DFT results

Pb₅STeSe₃ (Imm2) by BLYP (remark: doubtful: the cell and its end members may not have kept one structure) -> ΔH_mix relative to Pb₅SSe₄ (Immm) and Pb₅STe₄ (Immm) 8.510 meV/atom
Pb₅STe₂Se₂ (Imm2) by r²SCAN (remark: doubtful: the cell and its end members may not have kept one structure) -> ΔH_mix relative to Pb₅SSe₄ (Immm) and Pb₅STe₄ (Immm) 17.05 meV/atom
Pb5STe3Se (Imm2) by HSE (remark: doubtful: the cell and its end members may not have kept one structure) -> ΔH_mix relative to Pb₅SSe₄ (Immm) and Pb₅STe₄ (Immm) 13.84 meV/atom